Calculated properties

Compound  Space group  Case  Method  Net spin moment of the cell [μB]  Largest spin moment on one atom [μB]
CdSrCs$_2$As$_2$  P$\bar{4}$m2  neutral $\mathrm{As_{Cd}}$ defect, cell size N$_{atoms}$ = 48  MS1  1  0.182